DFT results

SCAN+rVV10 run on MgHg2Zn3Te6 (Pmm2) (remark: doubtful: it includes the strain energy of another functional's geometry) finished: energy of formation = -0.41 eV per atom
rVV10 run on nitrosyl bromide (Pnma, no. 62) finished: density = 3.054 g/cm³, mean distance to the nearest neighbour = 1.631 Å, lattice constant a = 5.353 Å, lattice constant c = 12.05 Å
rVV10 run on MnC18N5H16O4 (P-1) (remark: doubtful) finished: mean electron mass = 3.07 electron masses
HSE06+D3 run on C₂H₃As (Cmc2₁, no. 36) finished: volume = 15.2 Å³ per atom
HISS run on Ni₁₁Si₅ (Pm3̄m, no. 221) finished: volume = 10.4 Å³ per atom
DFT (LDA) run on C₆H₅NO₃ (P2₁/m, no. 11), under 4 GPa pressure finished: calculated smallest direct gap = 2.631 eV
DFT-r2SCAN run on V₂CaSrO₇ (C2, no. 5) finished: transverse speed of sound in a polycrystal = 2.845 km/s, elastic Debye temperature = 381.2 K
PET-OMAD-S (machine-learned potential) run on rhombohedral MoLu₆O₁₂ finished: bulk modulus = 113 GPa
DFT-PBEsol run on K2SrTa2O7 (I4/mmm), -1% uniaxial strain along [110] finished: hole mass (harmonic mean over directions) = 1.865 m_e, energy relative to the unstrained cell = 0.929 meV/atom, uniaxial stress, positive in tension = -2.086 GPa
DFT-HSE06 run on Al₂Ag₂S₃Te (C2, no. 5), -0.8% strain applied along the [001] axis finished: calculated smallest direct gap = 2.652 eV, energy relative to the unstrained cell = 0.199 meV/atom, uniaxial stress, positive in tension = -0.331 GPa
DFT-PBEsol run on Fe₂Pr₂O₃Se₂ (I4/mmm, no. 139), biaxially strained by -1.5% in the (001) plane (remark: doubtful) finished: density of states within about 0.2 eV of the Fermi level = 2.183 states/eV per atom
TM run on ZnFe₂Si (P4/mmm, no. 123) finished: density of states within about 0.2 eV of the Fermi level = 0.868 states/eV per atom, mean Fermi velocity = 2.867 10⁵ m/s, spin polarisation near the Fermi level = -68.44 %, largest spin moment on one atom = 0.717 μB
PET-OMat-S (machine-learned potential) run on Co₃SiTe₄ (I4̄2m, no. 121) finished: shear modulus (Hill average) = 17.42 GPa, Young's modulus (Hill average) = 41.38 GPa, elastic constant C11 = 36.71 GPa, elastic constant C12 = 13.53 GPa, elastic constant C13 = 14.21 GPa, elastic constant C33 = 41.85 GPa
rev-vdW-DF2 run on VTiHfSe₆ (Cm, no. 8), -3% strain applied along the [010] axis finished: density of states within about 0.2 eV of the Fermi level = 0.535 states/eV per atom, spin polarisation near the Fermi level = 54.51 %, largest spin moment on one atom = 0.918 μB, energy relative to the unstrained cell = 6.200 meV/atom, uniaxial stress, positive in tension = -2.995 GPa
OFR2 run on Mn₃CrHf₂ (R3̄m, no. 166), biaxially strained by +2.4% in the (101̄0) plane (remark: doubtful) finished: density of states within about 0.2 eV of the Fermi level = 0.815 states/eV per atom, spin polarisation near the Fermi level = 33.39 %, largest spin moment on one atom = 1.569 μB
DFT-PBEsol run on Bi₂InAu₂Ag (P4̄m2, no. 115) finished: lowest optical phonon at the zone centre (negative if imaginary) = 29.07 cm⁻¹
DFT-r2SCAN run on ordered LuSe₀.₂₅S₀.₇₅ (Cmmm, no. 65), cell parameters taken from Sc₄SeS₃ finished: mean distance to the nearest neighbour = 2.596 Å, mean distance from the Lu site to its 6 nearest neighbours = 2.644 Å
PET-OMat-S (machine-learned potential) run on NbGe₇C₈ (P3m1, no. 156) finished: lowest optical phonon at the zone centre (negative if imaginary) = 52.90 cm⁻¹
DFT-HSE06 run on V₂CrCN₂ (Fmmm, no. 69), biaxially strained by -0.5% in the (001) plane finished: net moment = 0.16 μB per atom
DFT-r2SCAN run on Hf4GaGeB2 (P-6m2) finished: elastic constant C33 = 198.6 GPa, elastic constant C44 = 89.80 GPa, Poisson's ratio (Hill average) = 0.230, longitudinal speed of sound in a polycrystal = 4.705 km/s, transverse speed of sound in a polycrystal = 2.787 km/s, elastic Debye temperature = 355.6 K
CAM-B3LYP run on GaAgMg₂Te₃Se (Cm, no. 8), Cm-ordered, unlike-pair fraction 50% (remark: doubtful: it includes the strain energy of another functional's geometry) finished: energy relative to the Cm order with 67% unlike pairs = 22.76 meV/atom
GLLB-SC run on beta-gallium sesquiselenide, [100], [010] shear strain component = +3.6% finished: hole mass (harmonic mean over directions) = 0.413 m_e
MACE-MPA-0 (machine-learned potential) run on Al₆MnSi₂ (P6̄2m, no. 189) finished: volume = 15.0 Å³ per atom
DFT-r2SCAN run on CaMgSTe (Amm2, no. 38) finished: energy of formation = -1.60 eV per atom
DFT-HSE06 run on indium digermanate (P4₃2₁2, no. 96), cell parameters taken from Y₂Ge₂O₇ finished: calculated band gap = 3.02 eV [experimental value: unstrained In2Ge2O7 (C2/m): band gap 4.43 eV]
DFT-HSE06 run on vacancy-ordered double perovskite dipotassium hexabromoosmate, -1% strain applied along the [111] axis (remark: doubtful: the cells may be in different spin or electronic states, so their differences needn't come from the stated change) finished: largest spin moment on one atom = 1.638 μB
PET-OMat-S (machine-learned potential) run on CdMnSc₂C (P4/mmm, no. 123) (remark: not the ground state; without LO-TO splitting) finished: top optical phonon = 682 cm⁻¹
DFT-r2SCAN run on ZnCu₂SiS₂Se₂ (P1, no. 1) finished: energy of formation = -0.59 eV per atom
DFT-PBEsol run on K2MnGeF6 (R-3), -2% biaxial strain in the (0001) plane finished: net moment = 0.50 μB per atom
PET-OMAD-S (machine-learned potential) run on Be2SnPbP4 (I-4) finished: lowest optical phonon at the zone centre (negative if imaginary) = 84.94 cm⁻¹
DFT-r2SCAN run on Sc3GeN (Pm-3m), at 12 GPa finished: lattice constant a = 4.229 Å, density = 4.864 g/cm³, mean distance to the nearest neighbour = 2.290 Å
DFT-r2SCAN run on Ge₆SSe₄Te (Cm, no. 8), under 4.5 GPa pressure finished: volume = 21.6 Å³ per atom